First-principles data

A freestanding sheet of Sb$_2$SeTe$_2$ (C2/m, No. 12) (2 ML) was studied in r²SCAN+D3(BJ), where its E$_{vac}$ − E$_{CBM}$ equals 4.40 eV.
Within HSE06, an ordered Hg$_{0.25}$Zn$_{0.75}$S$_{0.75}$Te$_{0.25}$(11-20) slab (P3m1, No. 156) (4.0 Å thick) is found to have an E$_{vac}$ − E$_{CBM}$ of 3.21 eV.
The (110) surface of Pb2SeTe (I41/amd) (8.9 Å film) was studied in LDA, where its E$_{vac}$ − E$_{CBM}$ equals 4.08 eV.
Within r²SCAN+D4, an ordered CuIn$_{0.5}$Al$_{0.5}$Te$_2$(100) slab (I-4, No. 82) (15.2 Å thick) is found to have an E$_{vac}$ − E$_{CBM}$ of 3.65 eV.
Within r²SCAN+rVV10, a GeSi$_5$(010) slab (P2$_1$/m, No. 11) (H-terminated 7.7 Å slab) is found to have an E$_{vac}$ − E$_{CBM}$ of 3.42 eV.
a Sr$_2$TiPtO$_6$(100) slab (I4/m, No. 87) (5.5 Å thick) was studied in HSE06, where its E$_{vac}$ − E$_{CBM}$ equals 3.62 eV.
an ordered AlAs$_{0.4}$Sb$_{0.6}$(010) slab (Cm, No. 8) (6.3 Å thick) was studied in HSE06, where its E$_{vac}$ − E$_{CBM}$ equals 4.83 eV.
A sheet of WSTe was studied in PBEsol (remark: doubtful), where its E$_{vac}$ − E$_{CBM}$ equals 4.46 eV.